compound	symmetry	system	functional	remark	result	observed
Ta2O5	I4/mmm	-	r2SCAN	-	total-energy difference E − E_Cm 119.2 meV atom⁻¹	-
InNbO2Te2	P21	-1% uniaxial strain parallel to [001]	HSE06@PBE	-	calculated electronic band gap 1.02 eV	-
SnTa4C3Ge2	P3m1	-	r2SCAN	-	calculated electronic band gap 0.00 eV	-
sphalerite-type CdTe	-	-	PBE0	-	calculated direct band gap 2.313 eV	band gap = 1.5 eV (bulk)
TiNiSi2	P4/mmm	-	PET-OMat-S (machine-learned potential)	-	c44 60.49 GPa; Hill-averaged Poisson ratio 0.341; polycrystalline longitudinal sound velocity 6.356 km s⁻¹; transverse acoustic velocity vT in polycrystalline form 3.126 km s⁻¹; Debye temperature from elastic constants 446.5 K	-
ZrTiGe2	Pmn21	-	PW91	doubtful: it includes the strain energy of another functional's geometry	heat of formation -0.68 eV/atom	-
LiBiV2O7	C2	+0.8% uniaxial strain parallel to [001]	PBEsol	-	hole effective mass (harmonic mean over directions) 1.347 m0; energy difference ΔE with respect to the unstrained lattice 0.172 meV atom⁻¹; axial stress under uniaxial loading (tensile positive) 0.590 GPa	-
Ni3MgO4	Pm-3n	-	PBE	-	calculated density 5.765 g/cm³; mean nearest-neighbour distance 1.941 Å; length of lattice vector a 5.340 Å; mean distance between the magnesium site and the 8 closest atoms 2.312 Å	-
InGaSTe2	-	sheet	HSEsol	doubtful: this k-mesh is coarse for a metal	vacuum work function 5.02 eV	-
HfZr2TiSi4	Pm	+2% uniaxial strain parallel to [001]	PBE	-	longest Hf–neighbour distance in the first coordination sphere 2.911 Å; avg. transverse strain εT -0.424 %	-
CoAg2Al3	P3m1	-1% uniaxial strain parallel to [1-100]	MACE-MPA-0 (machine-learned potential)	-	volume 15.2 Å³ per atom	-
GeSi2N4	Imma	shear strain of +3.38% between the [010] and [001] directions	PBEsol	without LO-TO splitting	highest-frequency Γ mode without LO–TO splitting 905 cm⁻¹	-
Hf2ZrRuN4	Pmmm	-0.8% biaxial strain in the (001) plane	r2SCAN	-	mean density of states in a window of roughly ±0.2 eV centred on EF 0.337 states/eV per atom; energy difference ΔE with respect to the unstrained lattice 2.539 meV atom⁻¹; average in-plane stress (σxx + σyy)/2 (tensile > 0) -4.316 GPa	-
GeSiC2	P-4m2	-	PBEsol	-	frequency of the lowest Γ-point optical mode (negative values denote imaginary frequencies) 282.2 cm⁻¹; average ε∞ 7.577; orientationally averaged refractive index in the long-wavelength limit 2.753	-
Ti3GeO8	Cmmm	under biaxial strain of +2.4% in the (010) plane, other dimensions fixed	PBE	-	electron effective mass m* 0.87 m0	-
GeMnO3	R-3	-	LDA	-	highest spin magnetic moment among all atomic sites 2.802 μ_B	GeMnO3 (orthorhombic, Pbca): ordered moment = 4.37 μB (for Mn, 1.1 K, Mn I site)